Calculated properties

Task: estimate the r2SCAN meta-GGA result for potassium silver chromium oxide (KAgCrO4) (No. 11).
Answer: electron DOS mass mde 4.6 m₀, conduction band effective density of states Nc at 300 K 2.4e+20 cm^-3, energy separation to the next conduction band 0.11 eV, effective mass of a hole (m*h) 6.7 m₀, density of states effective mass of holes 11 m₀ and effective density of states at the valence band edge at 300 K 9.3e+20 cm^-3

Task: estimate the r2SCAN meta-GGA result for rubidium sodium ruthenium oxide (RbNaRuO4) (No. 11).
Answer: electron DOS mass mde 16 m₀, conduction band effective density of states Nc at 300 K 1.7e+21 cm^-3, gap to the next-higher conduction band in the same spin channel 0.01 eV, density of states effective mass of holes 21 m₀, effective density of states at the valence band edge at 300 K 2.4e+21 cm^-3 and spacing between the uppermost valence band and the next one of like spin 0.02 eV

Task: estimate the r2SCAN meta-GGA result for Cu3Ga2O18Se6 (No. 14).
Answer: electron DOS mass mde 16 m₀, conduction band effective density of states Nc at 300 K 1.6e+21 cm^-3, gap to the next-higher conduction band in the same spin channel 0.00 eV, effective mass of a hole (m*h) 36 m₀, density of states effective mass of holes 10 m₀ and effective density of states at the valence band edge at 300 K 8.2e+20 cm^-3

Task: estimate the r2SCAN meta-GGA result for sodium yttrium copper fluoride (Na2YCuF8) (No. 2).
Answer: electron DOS mass mde 21 m₀, conduction band effective density of states Nc at 300 K 2.4e+21 cm^-3, effective mass of a hole (m*h) 4.9 m₀, density of states effective mass of holes 11 m₀, effective density of states at the valence band edge at 300 K 9.2e+20 cm^-3 and energy offset between the first and second valence bands 0.10 eV

Q: What does r2SCAN+rVV10 give for Cs2PbCu2Br6 (C2/m)?
A: The electron DOS mass mde is 0.32 m₀, the conduction band effective density of states Nc at 300 K is 4.6e+18 cm^-3, the energy separation to the next conduction band is 1.47 eV, the effective mass of a hole (m*h) is 3.6 m₀, the density of states effective mass of holes is 6.0 m₀ and the effective density of states at the valence band edge at 300 K is 3.6e+20 cm^-3.

Q: What does r2SCAN+rVV10 give for C16H10HgN4S4 (No. 5)?
A: The electron DOS mass mde is 3.0 m₀, the conduction band effective density of states Nc at 300 K is 1.3e+20 cm^-3, the energy separation to the next conduction band is 0.28 eV, the effective mass of a hole (m*h) is 10 m₀, the density of states effective mass of holes is 8.7 m₀ and the effective density of states at the valence band edge at 300 K is 6.4e+20 cm^-3.

Task: estimate the r2SCAN meta-GGA result for Ac2CN2O2 (No. 164).
Answer: electron DOS mass mde 0.55 m₀, conduction band effective density of states Nc at 300 K 1e+19 cm^-3, energy separation to the next conduction band 1.02 eV, effective mass of a hole (m*h) 1.8 m₀, density of states effective mass of holes 12 m₀ and effective density of states at the valence band edge at 300 K 1e+21 cm^-3

Task: estimate the r2SCAN+rVV10 result for Br2Cl4Cs2Po (No. 139).
Answer: electron DOS mass mde 1.5 m₀, conduction band effective density of states Nc at 300 K 4.6e+19 cm^-3, energy separation to the next conduction band 0.81 eV, effective mass of a hole (m*h) 1.6 m₀, density of states effective mass of holes 1.9 m₀ and effective density of states at the valence band edge at 300 K 6.7e+19 cm^-3